Computed values

Formula & Space group & Theory & Result \\
\hline
V$_4$ZnInC$_2$ & P$\bar{6}$m2 & DFT (r2SCAN) & average QTAIM charge of V 1.20 e; average QTAIM charge of Zn -0.57 e; average QTAIM charge of In -0.52 e; average QTAIM charge of C -1.84 e \\
CsAgZnI4 & P21/m & r2SCAN+rVV10 & average QTAIM charge of Cs 0.84 e; average QTAIM charge of Ag 0.36 e; average QTAIM charge of Zn 0.82 e; average QTAIM charge of I -0.50 e \\
Cs$_3$BeF$_5$ & I4/mcm & DFT (r2SCAN) & average QTAIM charge of Cs 0.91 e; average QTAIM charge of Be 1.78 e; average QTAIM charge of F -0.90 e \\
Tl$_2$Ba$_3$I$_8$ & C2/m & r2SCAN+rVV10 & average QTAIM charge of Tl 0.61 e; average QTAIM charge of Ba 1.50 e; average QTAIM charge of I -0.72 e \\
SrYSi$_3$ & Cmcm & DFT (r2SCAN) & average QTAIM charge of Sr 1.20 e; average QTAIM charge of Y 1.63 e; average QTAIM charge of Si -0.94 e \\
In(TeO$_3$)Cl & P2$_1$/c & r2SCAN+rVV10 & average QTAIM charge of In 1.98 e; average QTAIM charge of Te 2.43 e; average QTAIM charge of Cl -0.66 e; average QTAIM charge of O -1.25 e \\
IrZnGe & P4/nmm & DFT (r2SCAN) & average QTAIM charge of Ir -0.81 e; average QTAIM charge of Zn 0.52 e; average QTAIM charge of Ge 0.29 e \\
Na$_3$Ca$_2$TaS$_6$ & C2/m & DFT (r2SCAN) & average QTAIM charge of Na 0.87 e; average QTAIM charge of Ca 1.50 e; average QTAIM charge of Ta 2.32 e; average QTAIM charge of S -1.32 e \\
Ca$_2$LaCu$_2$GaO$_7$ & P1 & r2SCAN+U & average QTAIM charge of Ca 1.60 e; average QTAIM charge of La 2.12 e; average QTAIM charge of Cu 1.09 e; average QTAIM charge of Ga 1.86 e; average QTAIM charge of O -1.34 e \\
1H-CaAlSi & - & DFT (r2SCAN) & average QTAIM charge of Ca 1.36 e; average QTAIM charge of Al 1.22 e; average QTAIM charge of Si -2.58 e \\
Ca2Pd4GeSi3 & P-4m2 & DFT (r2SCAN) & average QTAIM charge of Ca 1.43 e; average QTAIM charge of Pd -0.95 e; average QTAIM charge of Ge 0.07 e; average QTAIM charge of Si 0.28 e \\
ScTi$_4$Zn$_5$ & P4/mmm & DFT (r2SCAN) & average QTAIM charge of Sc 1.42 e; average QTAIM charge of Ti 1.10 e; average QTAIM charge of Zn -1.16 e \\
PbCl$_3$ & Pmmn & r2SCAN+rVV10 & average QTAIM charge of Pb 1.37 e; average QTAIM charge of Cl -0.46 e \\
CsMoO(P$_2$O$_7$) & P2$_1$/c & r2SCAN+U & average QTAIM charge of Cs 0.93 e; average QTAIM charge of Mo 2.71 e; average QTAIM charge of P 3.88 e; average QTAIM charge of O -1.43 e \\
half-Heusler LaPtBi & - & r2SCAN+rVV10 & average QTAIM charge of La 1.56 e; average QTAIM charge of Pt -1.30 e; average QTAIM charge of Bi -0.26 e \\
Ba$_2$AgAs$_3$ & Fmmm & r2SCAN+rVV10 & average QTAIM charge of Ba 1.33 e; average QTAIM charge of Ag -0.29 e; average QTAIM charge of As -0.79 e \\
K$_2$HI & Pnma & r2SCAN+rVV10 & average QTAIM charge of K 0.80 e; average QTAIM charge of H -0.78 e; average QTAIM charge of I -0.83 e \\
Ag$_3$GeF$_8$ & C222 & DFT (r2SCAN) & average QTAIM charge of Ag 0.98 e; average QTAIM charge of Ge 2.78 e; average QTAIM charge of F -0.72 e \\
Sr$_2$AuIn$_7$ & P4mm & DFT (r2SCAN) & average QTAIM charge of Sr 1.42 e; average QTAIM charge of Au -1.23 e; average QTAIM charge of In -0.23 e \\
Cs$_3$Tl$_3$PbI$_8$ & R$\bar{3}$m & r2SCAN+rVV10 & average QTAIM charge of Cs 0.81 e; average QTAIM charge of Tl 0.61 e; average QTAIM charge of Pb 1.03 e; average QTAIM charge of I -0.66 e \\
Na$_2$NpBr$_6$ & P4$_2$/mnm & r2SCAN+U & average QTAIM charge of Na 0.88 e; average QTAIM charge of Np 2.20 e; average QTAIM charge of Br -0.66 e \\
MgVRuRh & F-43m & DFT (r2SCAN) & average QTAIM charge of Mg 1.59 e; average QTAIM charge of V 1.15 e; average QTAIM charge of Ru -1.29 e; average QTAIM charge of Rh -1.45 e \\
AgZn$_2$Ga$_8$ & C2/m & DFT (r2SCAN) & average QTAIM charge of Ag -0.41 e; average QTAIM charge of Zn 0.14 e; average QTAIM charge of Ga 0.02 e \\
Nb$_2$RhAl$_3$ & P6$_3$/mmc & DFT (r2SCAN) & average QTAIM charge of Nb 0.53 e; average QTAIM charge of Rh -3.51 e; average QTAIM charge of Al 0.82 e \\